First-principles data

Crystal; Symmetry; Case; Functional; Remark; Result
amorphous In-Ga-Zn oxide (In:Ga:Zn = 1:2:1); -; O atom (bonded to 4 In at 2.11 to 2.50 Å), defect-free, quenched sample 4; r2SCAN; "such values missed their lab check; a learned potential made the glass"; "¹⁷O quadrupole coupling constant (C_Q) 2.26 MHz; quadrupole asymmetry parameter η 0.65"
individual Co atom on the (111) surface of Ag; -; -; RPBE; the same calculation in r2SCAN+rVV10 missed its lab check on metal adatoms; energy of adsorption from the free atom (negative for stable adsorption) -1.874 eV
non-crystalline In–Ga–Zn oxide with [In]:[Ga]:[Zn] = 4:1:1; -; Ga atom (bonded to 4 O at 1.82 to 1.93 Å), pristine, quenched model 3; HSE06 on r2SCAN geometries; "such values missed their lab check; a learned potential made the glass"; C_Q (e²qQ/h) of ⁷¹Ga 21.4 MHz
isolated Cl⁰–Mo⁰ atom pair; -; lowest-energy state found, zero impact parameter, as a function of c.m. collision energy; scalar-relativistic MP2; not checked against measurements; "turning-point distance for a collision energy of 1000 eV 0.547 angstrom; turning-point distance for a collision energy of 3000 eV 0.3746 angstrom"
Σ5 (001) twist grain boundary in rock-salt MgO; -; -; r2SCAN; not checked against measurements; "EGB 1.830 J m⁻²; grain boundary expansion (excess volume per unit area) 0.56 angstrom"
free-standing (111) slab of polar orthorhombic (Pca21) HfO2 with 5 cation layers; -; top and bottom surfaces each with 4 NH replacing oxygen per 45 Å² cell, polar direction c; one-shot HSE06 on r2SCAN+rVV10 orbitals and geometries; "not checked against measurements; sensitive to the arrangement of H; the k-mesh can miss a band edge"; "ionization potential (IP) on the positive-polarization side 3.60 eV; ionization energy of the negative polar surface 5.22 eV; electron affinity of the positive polar surface 0.86 eV; EA (negative polar face) 2.48 eV; theoretical bandgap energy (counting any surface states) 2.74 eV"
BN; P6_3/mmc; layered hexagonal structure, in tension along [0001], other stresses relaxed; r2SCAN+rVV10; -; "Cauchy stress at 15% tensile strain 2.20 GPa; Cauchy stress at 17.5% tensile strain 2.19 GPa; Cauchy stress at 20% tensile strain 2.13 GPa"
Li adatom on Li-terminated L12 Al3Li(100); -; surface atoms displaced to the lowest-energy structure found in the as-cut cell; r2SCAN; "this method missed its lab check on pure metals' adatoms; this form of the face wouldn't be stable in equilibrium"; "migration barrier 0.16 eV; E_f + Em, stoichiometric, 300 °C 0.35 eV"